First-principles data

Task: estimate the DFT-r2SCAN result for v_Sc[0] in ScNbB2 (scandium niobium boride) (No. 31) (pure-element reservoirs, 32-atom supercell).
Answer: formation energy 4.0 eV

Task: estimate the vdW-DF-cx result for a 2D sheet of Hf3S5Se (No. 8) (1 monolayer) (remark: doubtful).
Answer: electron band mass 0.40 mₑ